First-principles data

- ordered Bi₂S₁.₅Te₁.₅ (No. 2), neutral Bi-on-Te antisite defect (6-fold site), 30-atom cell: r2SCAN+D3(BJ)-ATM (remark: doubtful) total spin moment ms of the cell 0.167 μB, maximum atom-resolved spin moment 0.036 μB